crystal, symmetry, functional, result
CsBaAsSe4, P21/m, r²SCAN+rVV10, average Bader volume of Cs 39.2 Å^3; average Bader volume of Ba 27.5 Å^3; average Bader volume of As 17.1 Å^3; average Bader volume of Se 37.9 Å^3
rhombohedral Cd1 Rb2 S8 U3, "R3m, #160", r²SCAN+rVV10, average Bader volume of Rb 29.3 Å^3; average Bader volume of Cd 18.0 Å^3; average Bader volume of U 19.6 Å^3; average Bader volume of S 33.2 Å^3
BaPdS2, Cmcm, r²SCAN+rVV10, average Bader volume of Ba 26.7 Å^3; average Bader volume of Pd 20.7 Å^3; average Bader volume of S 26.9 Å^3
triclinic C13H18N4O2, "P-1, #2", r²SCAN+rVV10, average Bader volume of C 8.9 Å^3; average Bader volume of H 6.2 Å^3; average Bader volume of O 16.5 Å^3; average Bader volume of N 12.3 Å^3